Q: What does DFT-PBEsol give for a neutral Mg-on-In antisite in MgIn2 [C2/m] (27-atom cell, In-rich)?
A: The defect formation energy is 0.17 eV.

Q: What does DFT-PBE give for the neutral point defect V_Sr in Sr4Bi3 [No. 220] (Bi-rich case, periodic cell with 28 atoms)?
A: The defect formation energy is 1.39 eV.

Task: estimate the r2SCAN+rVV10 result for the neutral point defect H_i in AlB2-type tantalum diboride (Ta-rich case, periodic cell with 24 atoms) (remark: doubtful: it includes the strain energy of another functional's geometry).
Answer: defect formation energy 2.69 eV

Q: What does SevenNet-l3i5 (machine-learned potential) give for a neutral O vacancy (next to 2 Mg and 4 Zn) in Mg3Zn2O5 [C2/m] (30-atom cell, from the pure elements)?
A: The defect formation energy is 4.75 eV.

Q: What does DFT-PBE give for the neutral point defect C_i in HfTiSi4 [No. 22] (36-site supercell, all Δμ = 0 relative to the elemental phases) (remark: doubtful: it includes the strain energy of another functional's geometry)?
A: The defect formation energy is 2.08 eV.

Q: What does DFT-PBEsol give for the neutral point defect Sb_Al (next to 1 As and 3 Sb) in Al3AsSb2 [No. 8] (30-site supercell, all Δμ = 0 relative to the elemental phases) (remark: doubtful)?
A: The defect formation energy is 1.81 eV.

Task: estimate the PET-OMat-S (machine-learned potential) result for a neutral Li-on-Hg antisite in Li4Na2HgPb [P4/mmm] (32-atom cell, from the pure elements).
Answer: defect formation energy 1.04 eV

Task: estimate the SevenNet-l3i5 (machine-learned potential) result for the neutral point defect V_O (site 4 of 6) in Ga4SnSiO10 [No. 38] (48-site supercell, all Δμ = 0 relative to the elemental phases).
Answer: defect formation energy 4.46 eV

Q: What does MACE-MPA-0 (machine-learned potential) give for the neutral point defect As_In in In2AlPAs2 [No. 8] (30-site supercell, all Δμ = 0 relative to the elemental phases)?
A: The defect formation energy is 1.43 eV.

Q: What does PBE+D3(BJ) give for the neutral point defect V_Ca (next to 3 O and 3 S) in Ca6O4SeS [No. 164] (36-site supercell, all Δμ = 0 relative to the elemental phases) (remark: doubtful: it includes the strain energy of another functional's geometry)?
A: The defect formation energy is 5.86 eV.

Q: What does DFT-PBEsol give for the neutral point defect V_Ge (site 1 of 2) in SiGe5N8 [No. 82] (28-site supercell, all Δμ = 0 relative to the elemental phases)?
A: The defect formation energy is 8.29 eV.

Task: estimate the DFT-PBEsol result for a neutral Nb-on-Ta antisite (site 1 of 2) in TaNbN2 [Pmm2] (24-atom cell, from the pure elements).
Answer: defect formation energy -0.03 eV

Task: estimate the DFT-PBEsol result for the neutral point defect O_i in corundum-type dirhodium trioxide (Rh-rich case, periodic cell with 40 atoms).
Answer: defect formation energy 3.85 eV

Task: estimate the DFT (LDA) result for the neutral point defect Sn_Te in Sn2S2SeTe [No. 156] (24-atom supercell, -0.75% in-plane biaxial strain, (0001)-oriented in the ordered crystal's frame, pure-element reservoirs) (remark: doubtful: it includes the strain energy of another functional's geometry).
Answer: defect formation energy -0.11 eV

Task: estimate the DFT-PBEsol result for the neutral point defect V_K (next to 4 Ag, 4 Se and 1 Te) in K2Ag2SeTe [No. 99] (24-site supercell, all Δμ = 0 relative to the elemental phases).
Answer: defect formation energy 1.99 eV

Task: estimate the r2SCAN+rVV10 result for the neutral point defect V_Ge in SnGeO2 [No. 129] (32-site supercell, all Δμ = 0 relative to the elemental phases).
Answer: defect formation energy 0.86 eV